Simulation summary

Formula  System  Theory  Remark  Average C-Al distance in the surface bonds [angstrom]  Mean Bader charge of the largest adsorbed fragment of a molecule [e]  Dipole moment change per cell with respect to the uninhibited surface (positive end outward = positive) [e Å]
amorphous Al2O3 surface with an OH density of 7.2 nm⁻²  full inhibitor layer of 1,3-diisopropylimidazol-2-ylidene (bound by IiPr → IiPr*), A = 1.11 nm², θ = 0.9 molecules nm⁻²  r2SCAN+rVV10  one more molecule would fit; one patch of a glass that a learned potential made; the slab has a lower form  2.12  0.03  0.81